MnNa4N2S (P4/mmm) by MS2 → average DOS within approximately ±0.4 eV of the Fermi level 0.277 states/eV per atom
Cu3PdN (Pm-3m) by DFT-r2SCAN → average DOS within approximately ±0.4 eV of the Fermi level 0.118 states/eV per atom
Ti4ZrN5 (Immm), substitutional O impurity at the N site (site 1 of 3), 10% O doping by DFT (LDA) → average DOS within approximately ±0.4 eV of the Fermi level 0.413 states/eV per atom
Ti3ZrN4 (Pm-3m), neutral Zr vacancy, 32-atom supercell by WC → average DOS within approximately ±0.4 eV of the Fermi level 0.394 states/eV per atom
1T-PtSe2 (P-3m1), Sb substituting for Se, 1 in 18 by PBE+D3(BJ) (remark: doubtful) → average DOS within approximately ±0.4 eV of the Fermi level 0.264 states/eV per atom
SnSi2Ge3 (P3m1) by DFT-PBEsol → average DOS within approximately ±0.4 eV of the Fermi level 0.093 states/eV per atom
AgTi3 (Imm2) by DFT-r2SCAN → average DOS within approximately ±0.4 eV of the Fermi level 1.292 states/eV per atom
CuFeOSe (P3m1), Cl substituting for Se, 25% Cl by DFT-PBE (remark: not the ground state) → average DOS within approximately ±0.4 eV of the Fermi level 0.691 states/eV per atom, spin polarisation in the vicinity of the Fermi level -58.71 %, net magnetic moment of the simulation cell (spin only) 16.72 Bohr magnetons, highest spin magnetic moment among all atomic sites 3.325 Bohr magnetons
CrNbS4 (P-6m2) by DFT-r2SCAN (remark: doubtful: a missing or small moment may come from starting with too little spin, or none) → average DOS within approximately ±0.4 eV of the Fermi level 0.469 states/eV per atom
VTiHf2O8 (Cmm2), neutral O vacancy (site 2 of 4), 24-atom supercell by DFT-PBE (remark: doubtful) → average DOS within approximately ±0.4 eV of the Fermi level 0.279 states/eV per atom, spin polarisation in the vicinity of the Fermi level 96.65 %
HgV6Ge (Pm-3) by vdW-DF2 (remark: doubtful) → average DOS within approximately ±0.4 eV of the Fermi level 1.386 states/eV per atom, spin polarisation in the vicinity of the Fermi level -0.25 %
CrLaGe3 (P63/mmc), substitutional Sr impurity at the La site, 25% Sr doping by DFT-PBEsol → average DOS within approximately ±0.4 eV of the Fermi level 0.350 states/eV per atom, spin polarisation in the vicinity of the Fermi level -14.29 %, net magnetic moment of the simulation cell (spin only) 5.758 Bohr magnetons, highest spin magnetic moment among all atomic sites 1.636 Bohr magnetons
ZrTiC2 (R-3m), W substituting for Ti, 25% W by DFT-r2SCAN → average DOS within approximately ±0.4 eV of the Fermi level 0.235 states/eV per atom
Al2RuN3 (Pmmn) by DFT-PBEsol → average DOS within approximately ±0.4 eV of the Fermi level 0.320 states/eV per atom
MoTiWS6 (P3m1) by rev-vdW-DF2 → average DOS within approximately ±0.4 eV of the Fermi level 0.198 states/eV per atom
Sn2Si3Ge5 (Cm) by PBE+D3(BJ) → average DOS within approximately ±0.4 eV of the Fermi level 0.079 states/eV per atom
CuNiCo (P3m1) by vdW-DF-cx → average DOS within approximately ±0.4 eV of the Fermi level 1.075 states/eV per atom, spin polarisation in the vicinity of the Fermi level -61.88 %, highest spin magnetic moment among all atomic sites 1.567 Bohr magnetons
Fe3Co2Ni (P4/mmm), neutral Ni vacancy, 24-atom cell by DFT (LDA) → average DOS within approximately ±0.4 eV of the Fermi level 1.087 states/eV per atom, spin polarisation in the vicinity of the Fermi level -62.11 %, net magnetic moment of the simulation cell (spin only) 47.62 Bohr magnetons, highest spin magnetic moment among all atomic sites 2.640 Bohr magnetons
C40 niobium disilicide (P6222), substitutional As impurity at the Si site, 5.56% As doping by DFT-PBE → average DOS within approximately ±0.4 eV of the Fermi level 0.332 states/eV per atom
ZrHf4C4N (Imm2) by DFT-r2SCAN → average DOS within approximately ±0.4 eV of the Fermi level 0.136 states/eV per atom, enthalpy of mixing ΔH_mix from the Immm end members Hf4ZrN5 and Hf4ZrC5 -53.27 meV per atom
Nb5TaC2N4 (P1), neutral Nb vacancy (site 3 of 5), 24-atom supercell by DFT-PBEsol → average DOS within approximately ±0.4 eV of the Fermi level 0.348 states/eV per atom
Nb4TaHfN6 (Pm), substitutional O impurity at the N site (next to 1 Hf, 3 Nb and 2 Ta), substitution level 1/12 by DFT-PBE → average DOS within approximately ±0.4 eV of the Fermi level 0.254 states/eV per atom
L10 NiCu (P4/mmm) by DFT-r2SCAN (remark: doubtful) → average DOS within approximately ±0.4 eV of the Fermi level 1.039 states/eV per atom
WTaS2Se2 (P-6m2), substitutional Bi impurity at the Ta site, substitution level 1/4 by PBE+D3(BJ) → average DOS within approximately ±0.4 eV of the Fermi level 0.311 states/eV per atom